With hybrid DFT (HSE06), we obtain for Mg3PtPd2 in P4/mmm, no. 123 a density of states within about 0.4 eV of the Fermi energy of 0.199 states/eV per atom.
Calculations on the point defect Cu_{Pd} in V5Pd in C2/m, no. 12 (on 1 of 4 sublattice sites) with DFT (PBEsol) yield a density of states within about 0.4 eV of the Fermi energy of 1.065 states/eV per atom.
Calculations on the point defect S_{Se} in Pd5Se2 in P-1, no. 2 (on 1 of 8 sublattice sites) with DFT (r2SCAN) yield a density of states within about 0.4 eV of the Fermi energy of 0.589 states/eV per atom.
With hybrid DFT (HSE06), we obtain for the point defect Pb_{Bi} in PtPdAuBi in F-43m, no. 216 (on 1 of 8 sublattice sites) (remark: doubtful) a density of states within about 0.4 eV of the Fermi energy of 0.270 states/eV per atom.
Calculations on the neutral point defect Rh_{Cr} in CrIr2Rh in I4/mmm, no. 139 (supercell size: 32 atoms) with DFT (PBEsol) yield a density of states within about 0.4 eV of the Fermi energy of 1.030 states/eV per atom, a spin polarisation in the vicinity of the Fermi level of 9.92 %, a total spin moment ms of the cell of 5.649 Bohr magnetons and a maximum spin magnetic moment on a single atom of 1.271 Bohr magnetons.
Calculations on the point defect Co_{Ir} in D019 WIr3 in P6_3/mmc, no. 194 (on 1 of 18 sublattice sites) with DFT (r2SCAN) yield a density of states within about 0.4 eV of the Fermi energy of 0.572 states/eV per atom.
With DFT (PBEsol), we obtain for Mo2Ge3 in C2/m a density of states within about 0.4 eV of the Fermi energy of 0.574 states/eV per atom.
With rVV10, we obtain for W2VSnS8 in Imm2, no. 44 a density of states within about 0.4 eV of the Fermi energy of 0.269 states/eV per atom, a spin polarisation in the vicinity of the Fermi level of 25.14 % and a maximum spin magnetic moment on a single atom of 1.030 Bohr magnetons.
With rMGGAC, we obtain for a neutral Nb vacancy in NbSiSe in P4/nmm (48-atom cell) a density of states within about 0.4 eV of the Fermi energy of 0.331 states/eV per atom.
Calculations on Zr3PdCu2Al3 in P31m, no. 157 with OFR2 yield a density of states within about 0.4 eV of the Fermi energy of 0.550 states/eV per atom.
With hybrid DFT (HSE06), we obtain for the point defect Zr_{Ti} in AgMnTiS4 in Imma, no. 74 (on 1 of 4 sublattice sites) (remark: doubtful: it relaxed to a cell whose proportions differ from the given one's by over 8%) a density of states within about 0.4 eV of the Fermi energy of 0.053 states/eV per atom, a total spin moment ms of the cell of 0.000 Bohr magnetons and a maximum spin magnetic moment on a single atom of 4.007 Bohr magnetons.
Calculations on La2Pd5PtSi in Cm, no. 8 with DFT (r2SCAN) yield a density of states within about 0.4 eV of the Fermi energy of 0.390 states/eV per atom.
Calculations on the neutral point defect V_{Mo} (site 1 of 4) in TaMo3 in P4/mmm, no. 123 (supercell size: 32 atoms) with hybrid DFT (HSE06) yield a density of states within about 0.4 eV of the Fermi energy of 0.501 states/eV per atom.
Calculations on Zr6SnBi2 in P31m, no. 157 with r2SCAN+SOC yield a density of states within about 0.4 eV of the Fermi energy of 0.606 states/eV per atom.
With hybrid DFT (HSE06), we obtain for S substituting for P in SrRh2P2 in I4/mmm (1 in 10) a density of states within about 0.4 eV of the Fermi energy of 0.309 states/eV per atom.
Calculations on the neutral point defect Ca_{La} (site 1 of 2) in CaLa3Te4 in Cmmm, no. 65 (supercell size: 32 atoms) with DFT (PBEsol) yield a density of states within about 0.4 eV of the Fermi energy of 0.548 states/eV per atom.
Calculations on the point defect Al_{Sn} in Zr5Sn3 in P6_3/mcm, no. 193 (on 1 of 12 sublattice sites) with HISS yield a density of states within about 0.4 eV of the Fermi energy of 0.420 states/eV per atom.
Calculations on Ti3AgAl4 in P2/m with DFT (r2SCAN) yield a density of states within about 0.4 eV of the Fermi energy of 0.671 states/eV per atom.
With DFT (PBEsol), we obtain for the point defect Ni_{Fe} in FePd6In in P4/mmm, no. 123 (on 1 of 4 sublattice sites) a density of states within about 0.4 eV of the Fermi energy of 0.899 states/eV per atom, a spin polarisation in the vicinity of the Fermi level of -16.40 %, a total spin moment ms of the cell of 13.46 Bohr magnetons and a maximum spin magnetic moment on a single atom of 3.288 Bohr magnetons.
Calculations on Mg2RhAl3 in P6_3/mmc, no. 194 with hybrid DFT (HSE06) yield a density of states within about 0.4 eV of the Fermi energy of 0.335 states/eV per atom.
With DFT (LDA), we obtain for a neutral Si-on-Te antisite (site 2 of 2) in Sc8SiAs3Te4 in R-3m (32-atom cell) a density of states within about 0.4 eV of the Fermi energy of 0.349 states/eV per atom.
With DFT (r2SCAN), we obtain for LaY2Ni2Au2 in P-1, no. 2 a density of states within about 0.4 eV of the Fermi energy of 0.672 states/eV per atom and a ΔH_mix relative to La3Ni2Au2 (C2/m) and Y3Ni2Au2 (C2/m) of 15.38 meV atom⁻¹.
With hybrid DFT (HSE06), we obtain for Sn substituting for Cr (site 2 of 2) in RhCr3S6 in R-3 (1 in 9) a density of states within about 0.4 eV of the Fermi energy of 0.088 states/eV per atom, a spin polarisation in the vicinity of the Fermi level of -81.42 %, a total spin moment ms of the cell of 5 Bohr magnetons and a maximum spin magnetic moment on a single atom of 3.182 Bohr magnetons.
With vdW-DF3-opt2, we obtain for a neutral Au vacancy (site 1 of 2) in Ba2Au3Cu in Fmmm (36-atom cell) a density of states within about 0.4 eV of the Fermi energy of 0.409 states/eV per atom.